We ran LAK on Sn on the Mg site (site 2 of 2) in Mg2GeSiO6 in R3 (substituted fraction x = 1/8) (remark: doubtful: it includes the strain energy of another functional's geometry) and found that its energy of substitution is 7.25 eV.